Simulation summary

Rb2OsO4 (P-62m)
functional: DFT (r2SCAN)
average sound velocity v_m: 2.15 km/s
fastest elastic wave speed in any crystal direction: 6.25 km/s
minimum sound velocity over all directions: 1.46 km/s
characteristic acoustic impedance of the polycrystalline material: 21.7 MRayl
minimum lattice thermal conductivity at 300 K (Cahill model): 0.62 W/mK

barium copper oxide BaCu2O3 (Cmmm, No. 65)
functional: r²SCAN+rVV10
average sound velocity v_m: 3.00 km/s
fastest elastic wave speed in any crystal direction: 6.87 km/s
minimum sound velocity over all directions: 1.71 km/s
characteristic acoustic impedance of the polycrystalline material: 31.1 MRayl
minimum lattice thermal conductivity at 300 K (Cahill model): 0.90 W/mK

cesium potassium arsenide Cs2KAs (P63/mmc, No. 194)
functional: r²SCAN+rVV10
average sound velocity v_m: 1.54 km/s
fastest elastic wave speed in any crystal direction: 2.61 km/s
minimum sound velocity over all directions: 1.29 km/s
characteristic acoustic impedance of the polycrystalline material: 9.2 MRayl
minimum lattice thermal conductivity at 300 K (Cahill model): 0.24 W/mK

thallium lead lanthanum selenide TlPbLaSe6 (I4cm, No. 108)
functional: DFT (r2SCAN)
average sound velocity v_m: 1.79 km/s
fastest elastic wave speed in any crystal direction: 3.77 km/s
minimum sound velocity over all directions: 1.30 km/s
characteristic acoustic impedance of the polycrystalline material: 20.2 MRayl
minimum lattice thermal conductivity at 300 K (Cahill model): 0.37 W/mK